{"compound": "substitutional aluminum at the Hf site in the 180° polarization domain wall lying on (010) in Pca2_1 HfO2", "system": "polar layers in register with the tetragonal pattern kept, -2% biaxial strain normal to the polar axis, -1 charge state, defect at non-polar parent-cell coordinates (0, 0, 0), one defect per 52 Å² wall area", "method": "LDA on r2SCAN+rVV10 geometries", "remark": "not checked against measurements; uncorrected for its images' field, which can attract the wall", "size of its energy difference between the two domains [eV]": 0.000}
{"compound": "substitutional gadolinium at the Zr site in the 180° polarization domain wall lying on (100) in Pca2_1 ZrO2", "system": "same tetragonal distortion in both domains, no polar-layer offset, q = -1, defect at nonpolar parent coordinates (0, 0, 0), 51 Å² of DW per defect", "method": "PBEsol on r2SCAN+rVV10 geometries", "remark": "not checked against measurements; uncorrected for its images' field, which can attract the wall", "size of its energy difference between the two domains [eV]": 0.004}